ωB97X-D3(BJ) predicts that the encounter complex for gas-phase conversion of WBr5 and SiH(CH3)3 into WHBr4 and SiBr(CH3)3 by ligand exchange (S = 1/2) has a Si–Br distance (bond formed in the reaction) of 3.64 Å and a Si-Br MBO (bond formed on reaction) of 0.00.